{"compound": "hexagonal Li2O2", "space_group": "P63/mmc", "system": "ion: Li, by: vacancy, directions: 3", "method": "r2SCAN (on a learned potential's structures, which DFT didn't relax again where its forces were small, with any size correction from that potential's own relaxations)", "activation barrier for lithium vacancy migration in three dimensions [eV]": 0.40}
{"compound": "LiOH·H2O", "space_group": "C2/m", "method": "rev-vdW-DF2 (on a learned potential's structures, which DFT didn't relax again where its forces were small, with any size correction from that potential's own relaxations)", "activation barrier for lithium vacancy migration in three dimensions [eV]": 0.97}
{"compound": "LiCl·H2O", "space_group": "Cmcm", "method": "r2SCAN (on a learned potential's structures, which DFT didn't relax again where its forces were small, with any size correction from that potential's own relaxations)", "activation barrier for lithium vacancy migration in three dimensions [eV]": 0.19}
{"compound": "Li2O", "space_group": "Fm-3m", "method": "r2SCAN (on a learned potential's structures, which DFT didn't relax again where its forces were small, with any size correction from that potential's own relaxations)", "activation barrier for lithium vacancy migration in three dimensions [eV]": 0.28}